Computed values

The N_O–N_O pair in HfZrO4 (Pc, #7) (polar orthorhombic phase, Hf and Zr in alternate (001) planes, charge +1, spin 1/2, on the O site with 1 Hf and 2 Zr at a mean 2.11 Å and the O site with 1 Hf and 2 Zr at a mean 2.11 Å, about C1 symmetry, nucleus: Hf with 6 O at 2.04 to 2.25 Å and 1 N at 2.34 Å, 3.18 Å from the atom with the most spin) was studied in r2SCAN on HSE06 geometries (remark: the isotropic part lacks core polarization), where its Hf-177 isotropic HFCC equals 80.0 MHz and its ¹⁷⁷Hf dipolar HFC A_dip (A∥ = A_iso + 2A_dip) equals 5.29 MHz.
A vanadium-on-Hf substitution in monoclinic HfO2 (charge -1, spin 1, about C1 symmetry, nucleus: Hf with 7 O at 2.04 to 2.25 Å, 3.4 Å from the atom with the most spin) was studied in DD-PBE0 on HSE06 geometries (remark: hardly checked against measurements for such a metal; the isotropic part lacks core polarization), where its Hf-177 isotropic HFCC equals 2.62 MHz and its ¹⁷⁷Hf dipolar HFC A_dip (A∥ = A_iso + 2A_dip) equals 0.14 MHz.
Within DD-PBE0 on HSE06 geometries, Fe on Hf's site in HfSiO4 (I41/amd) (charge -1, spin 5/2, about D2d symmetry, nucleus: Hf with 8 O at 2.06 to 2.28 Å, 3.56 Å from the atom with the most spin, mean of 4 alike) (remark: hardly checked against measurements for such a metal; the isotropic part lacks core polarization) is found to have a Hf-177 isotropic HFCC of -0.74 MHz and a ¹⁷⁷Hf dipolar HFC A_dip (A∥ = A_iso + 2A_dip) of 0.09 MHz.
The Hf_Al–Zr_Al pair in w-AlN (charge -1, spin 1/2, about Cs symmetry, nucleus: Hf with 5 N at 2.08 to 2.86 Å, part of the defect, 2.78 Å from the atom with the most spin) was studied in DD-PBE0 on HSE06 geometries (remark: hardly checked against measurements for such a metal; the isotropic part lacks core polarization), where its Hf-177 isotropic HFCC equals 35.9 MHz and its ¹⁷⁷Hf dipolar HFC A_dip (A∥ = A_iso + 2A_dip) equals 13.7 MHz.
The C_O–Hf_Zr pair in monoclinic ZrO2 (charge -1, spin 1/2, on the O site with 4 Zr at a mean 2.21 Å, about C1 symmetry, nucleus: Hf with 6 O at 2.08 to 2.25 Å and 1 C at 2.23 Å, part of the defect, 2.23 Å from the atom with the most spin) was studied in r2SCAN on HSE06 geometries (remark: this charge is never the stable one; the isotropic part lacks core polarization), where its Hf-177 isotropic HFCC equals -23.8 MHz and its ¹⁷⁷Hf dipolar HFC A_dip (A∥ = A_iso + 2A_dip) equals -0.81 MHz.
Hf on La's site next to interstitial O in hexagonal La2O3 (P-3m1) (charge 0, spin 1/2, about Cs symmetry, nucleus: Hf with 5 O at 2.00 to 2.11 Å, part of the defect, 3.32 Å from the atom with the most spin) was studied in HSE06 (remark: this charge is never the stable one; the isotropic part lacks core polarization), where its Hf-177 isotropic HFCC equals -8.73 MHz and its ¹⁷⁷Hf dipolar HFC A_dip (A∥ = A_iso + 2A_dip) equals 1.84 MHz.
Within PBEsol on HSE06 geometries, the Hf_Ga–Li_Ga pair in β-Ga2O3 (charge 0, spin 1/2, on the Ga site with 6 O at a mean 2.00 Å and the Ga site with 6 O at a mean 2.00 Å, about C1 symmetry, nucleus: Hf with 6 O at 1.93 to 2.23 Å, part of the defect, 4.73 Å from the atom with the most spin) (remark: the isotropic part lacks core polarization) is found to have a Hf-177 isotropic HFCC of -0.26 MHz and a ¹⁷⁷Hf dipolar HFC A_dip (A∥ = A_iso + 2A_dip) of 0.11 MHz.